compound & symmetry & system & functional & result \\
\hline
KTbTe4 & P4/nbm & (112) surface & PBEsol & E$_{surf}$ 0.41 J m⁻² \\
Ni$_{8}$Co & I4/mmm & - & r2SCAN & average volume per atom 10.5 Å^3/atom \\